With HSE06, we obtain for substitutional antimony on the tin site (Sb_Sn) in IrSn2 (Fm-3m) (substitution level 1/16) a DOS near EF (about ±0.4 eV) of 0.334 states/eV per atom.